Computed values

DFT (r2SCAN) gives Li2PbSnS2Se2 in C2 a volume of 24.3 A^3/atom.